First-principles data

CrGa2N2V3 (P3m1) was studied in r²SCAN with spin–orbit coupling, where its MAE per unit volume equals 0.15 MJ/m³ and its magnetic anisotropy energy (MAE) equals 0.028 meV per magnetic atom.

Ba3NiO4 (R-3) was studied in r²SCAN+U, where its enthalpy of formation equals -2.40 eV atom⁻¹.

Within r²SCAN, AuNiY2 (Amm2) is found to have an unsigned quadrupole coupling constant (QCC) of Au of 313 MHz and an Au NQR frequency ν_NQR (highest line) of 166 MHz.

In2CrTe4 (P-3m1) was studied in r²SCAN+rVV10, where its stiffness coefficient c44 equals 6.0 GPa.

Within r²SCAN with spin–orbit coupling, AlMn2Si (I4/mmm) is found to have a MAE per unit volume of -0.0058 MJ/m³ and a magnetic anisotropy energy (MAE) of -0.0009 meV per magnetic atom.

The H_i defect in half-Heusler DyPtSb was studied in HSE06 (remark: 4f levels left out), where its E(+/-) - E_VBM equals 0.17 eV and its E_CBM - E(+/-) equals 0.60 eV.

Within HSE06 with spin–orbit coupling, PdO2 (Pnnm) is found to have a thermopower of the undoped material at 600 K assuming DOS-proportional scattering of -652 uV/K and a thermopower of the undoped material at 900 K assuming DOS-proportional scattering of -579 uV/K.

perovskite calcium zirconium sulfide (Pnma) was studied in HSE06 with spin–orbit coupling, where its Seebeck coefficient α at 900 K without doping equals -224 uV/K.

As3Sr2Zn2 (C2/m) was studied in r²SCAN with spin–orbit coupling (remark: The undoped crystal's own electrons and holes change the coefficient by 10 μV/K or more up to 10¹⁹ per cm³ at 600 K and up to 10¹⁹ at 900 K, and the second set's often at heavier doping and lower temperature too. Those values hang on the gap, and on giving electrons and holes the same relaxation time. r2SCAN usually makes a gap too narrow. HSE06 gives these bands a gap of 0.65 eV), where its intrinsic thermopower along the most conductive direction at 300 K equals 25 uV/K.

AuInSrZn2 (Imm2) was studied in r²SCAN, where its unsigned quadrupole coupling constant (QCC) of Au equals 137 MHz and its Au NQR frequency ν_NQR (highest line) equals 78.7 MHz.

Within r²SCAN with spin–orbit coupling, NiRhIr6 (P4/mmm) is found to have a μ_orb of Ni (spins ∥ c) of 0.017 μB and a nickel orbital moment m_orb for S ∥ a of 0.006 μB.

Within r²SCAN with spin–orbit coupling, Sr2InRuO6 (Fm-3m) is found to have a μ_orb of Ru (spins ∥ c) of -0.022 μB and a ruthenium orbital moment m_orb for S ∥ a of -0.020 μB.

Within r²SCAN, Ga9Ir2Y3 (Immm) is found to have a principal EFG component V_zz at the Ir site of -7.81 ×10²¹ V/m², an Ir quadrupolar asymmetry parameter η_Q of 0.67, an unsigned quadrupole coupling constant (QCC) of Ir of 154 MHz and an Ir NQR frequency ν_NQR (highest line) of 82.7 MHz.

AlBa2O6Ru (R-3m) was studied in r²SCAN with spin–orbit coupling, where its MAE per unit volume equals -0.17 MJ/m³ and its magnetic anisotropy energy (MAE) equals -0.14 meV per magnetic atom.

IrMoSe4 (P1) was studied in r²SCAN+rVV10, where its enthalpy of formation equals -0.51 eV atom⁻¹.

Within r²SCAN, melt-quenched amorphous In0.12Te0.88 is found to have a dielectric constant κ (static) of 32.709.

Holes in ZnAl4O7 (C2/c) was studied in HSE06 with spin–orbit coupling (remark: The holes are so heavy that they may hop rather than move in bands, which the calculation assumes), where its (PF/τ)_max (300 K) equals 7.8 ×10¹⁰ W/(m K² s).

Fm-3m PtIn2(110) on Fddd BaAu2P4(001) was studied in r²SCAN+rVV10 (remark: this method failed a lab check: work of separation), where its work of separation equals 1.47 J/m².

Recoil-free γ-ray resonance absorption by gold-197 in AuIrTi (Cmcm) was studied in r²SCAN, where its Au quadrupole splitting equals -0.76 mm/s, its principal EFG component V_zz at the Au site equals -6.74 ×10²¹ V/m² and its Au quadrupolar asymmetry parameter η_Q equals 0.61.

Within r²SCAN, MgEr on AlGaN2(10-10) is found to have a specific interface energy γ_i of -0.62 J/m².

Within r²SCAN, barium monouranate (Pbcm) is found to have an effective mass of the hole polaron of 9.6 m0.

ScFe3Rh4 (P4/mmm) was studied in r²SCAN with spin–orbit coupling, where its MAE per unit volume equals -0.13 MJ/m³ and its magnetic anisotropy energy (MAE) equals -0.031 meV per magnetic atom.

Within r²SCAN with spin–orbit coupling, Au4CuMn (C2/m) is found to have a m_L(Mn) with the spin axis along [0.18 0 1] of -0.009 μB and a Mn orbital magnetic moment (spin quantization axis along b) of -0.002 μB.

ClF6K2 (C2/m) was studied in r²SCAN shifted to the HSE06 gap, where its direct contribution to the absorption coefficient at 589 nm equals 3.8 per μm and its limiting efficiency of a 0.5-micrometre-thick solar cell based on the direct absorption spectrum equals 15.7 %.